According to HSE, Ni<sub>3</sub>PtCa<sub>2</sub> (space group R-3m) has a lowest optical phonon at the zone centre (negative if imaginary) of 113.8 cm⁻¹.